Computed values

monoclinic GaCoFe4 in Cm by HSE (remark: doubtful: the cell and its end members may not have kept one structure) → energy of mixing from Co5Ga and Fe5Ga in the C2/m structure -106.3 meV/atom
BaZnP2O7 in P-1, Sb substituting for Zn, 1 in 4 by HSE → computed widest gap near the Fermi level 2.311 eV, computed gap between filled and empty levels 2.311 eV, net spin moment of the cell 1 μB, largest spin moment on one atom 0.240 μB
Hf2TaS3Te3, Bi substituting for Te (site 2 of 3) in a sheet, 1 in 9 by DFT-LDA (remark: doubtful) → work function 4.85 eV
monoclinic MnTiO4 in P2_1/c, neutral Ti-on-Mn antisite defect, supercell size: 36 atoms, reference: pure elements by r²SCAN → formation energy -3.89 eV
tetragonal NpNa4O5 in I4/m by r²SCAN → largest spin moment on one atom 1.262 μB
La2ScZn3Ga4 in C222 by r²SCAN → lattice constant a 6.140 Å, lattice constant b 6.141 Å, lattice constant c 10.97 Å
orthorhombic HfFe2PbO6 in Pmn2_1, (010) slab, t_film = 11.1 Å by r²SCAN+rVV10 (remark: not the ground state) → net magnetic moment 1.00 μB per atom
Fe4AlSi3 in P4/mmm, neutral Al vacancy, 32-atom cell, from the pure elements by MACE-MPA-0 (machine-learned potential) → formation energy 2.51 eV
Tl2Cu2SnSe4 in Fmm2, (110) surface, 12.0 Å film by HISS → computed smallest direct gap 1.635 eV
orthorhombic ordered Si0.5Sn0.5 in Pnnm, (100) slab, slab thickness 12.0 Å, H-passivated by HSE → ionization potential 5.15 eV
tetragonal BiAgCs2Cl6 in I4/m, (100) slab, t_film = 11.3 Å by GGA-PBEsol → surface energy 0.23 J/m²
W2CoPt in I4/mmm, (100) surface, 9.4 Å film by BLYP → work function 4.23 eV
rhombohedral Al2Cu3Co2 in R3m, (11-20) slab, t_film = 6.5 Å by r²SCAN (remark: doubtful) → spin polarisation near the Fermi level -29.59 %
monoclinic Sn3Ti2S4Se6 in Cm, sheet, 1 monolayer by rVV10 (remark: doubtful) → ionization potential 5.99 eV
hexagonal Al5Mn in P-62m, (10-10) slab, t_film = 4.0 Å by GGA-PBEsol → largest spin moment on one atom 2.258 μB
triclinic CuGeF6 in P-1, neutral Cu-on-Ge antisite defect, simulation box of 32 atoms by r²SCAN+D3(BJ)-ATM → net spin moment of the cell 7 μB, largest spin moment on one atom 1.188 μB
monoclinic ordered InAs0.5Sb0.5 in C2/m, (010) slab, t_film = 10.1 Å by DFT-LDA → work function 4.65 eV
hexagonal Mn2Ge in P6_3/mmc, (10-10) slab, t_film = 10.7 Å by HSE → computed band gap 0.00 eV
trigonal Cu2IrMg3 in P-3m1, neutral Cu-on-Mg antisite defect (next to 5 Cu and 3 Ir), simulation box of 48 atoms by mBEEF → density of states within about 0.4 eV of the Fermi level 0.312 states/eV per atom
tetragonal Ni4ScMg3 in P4/mmm, (110) slab, t_film = 4.4 Å by GAM → density of states within about 0.2 eV of the Fermi level 0.749 states/eV per atom
rhombohedral ordered ZnS0.4Se0.2Te0.4 in R3m, (11-20) slab, t_film = 6.0 Å by N12 (remark: doubtful: it includes the strain energy of another functional's geometry) → surface energy 0.20 J/m²
tetragonal UCs2O4 in I4/mmm, (100) slab, t_film = 4.4 Å by HSE → electron affinity 0.85 eV
monoclinic ScSeS in P2_1, (100) slab, t_film = 14.7 Å by OFR2 (remark: doubtful: the cells may differ in a second way, such as a distortion that only some of them made, so their differences needn't come from the stated change) → electron affinity 3.76 eV
MoCo2Al in Fm-3m, (110) surface, 8.2 Å film by r²SCAN → computed band gap 0.00 eV